Computed values

Calculations on Sc_C in zinc blende SiC (defect charge +3, off-center Sc resembling an interstitial next to a vacancy, scattering by free carriers excluded, 1e20 defects per cm³) with HSE06 (partly with r²SCAN force constants) + T-matrix and Boltzmann transport (remark: the same calculation in r2SCAN missed its lab check on dopants that give free carriers; the defect's scattering is probably a little low; from a small supercell, whose images affect the defect strongly; rough, as an atom is too loosely held to be harmonic) yield a lattice thermal conductivity at 300 K (with only the defect's force-constant change) of 158 W/(m K).